Within rev-vdW-DF2, BuOH adsorbed on bare Mo(110) (intact molecule, surface coverage 0.89 nm^-2) is found to have a closest bonding distance of adsorbate O to surface Mo of 2.24 Å.